compound & case & theory & remark & one-third of the trace of the ¹⁷O hyperfine tensor [MHz] & ¹⁷O hyperfine principal value (smallest in magnitude) [MHz] & ¹⁷O HFC tensor principal value of intermediate magnitude [MHz] & ¹⁷O hyperfine coupling Azz (largest-magnitude principal value) [MHz] \\
\hline
a-InGaZnO4 cooled at a rate of 270 × 10¹² K/s & O atom (neighbours Ga at 1.82 Å (which has 3 O), Ga at 1.84 Å (4 O), Zn at 1.99 Å (4 O); 3.02 Å from the defect) at an O vacancy (charge +1; the missing O was bonded to 1 In, 1 Ga and 1 Zn; nearest metals Zn at 1.7 Å, Ga at 2.1 Å, In at 2.5 Å, Ga at 3.2 Å and Ga at 3.5 Å) & LAK on r2SCAN geometries & not checked against measurements; a learned potential made the glass; this form is never the stable one in HSE06 & -22.2 & -11.1 & -11.3 & -44.3 \\